First-principles data

## BeGeN2 (space group Pna21)
r2SCAN, Reuss's bound at 300 K results
Reuss bulk modulus K_R at 300 K (r2SCAN): 200.6 GPa

## cubic Li2BeF4 (FLiBe) (space group #227)
r2SCAN+rVV10, Reuss's bound at 300 K results
Reuss bulk modulus K_R at 300 K (r2SCAN): 79.9 GPa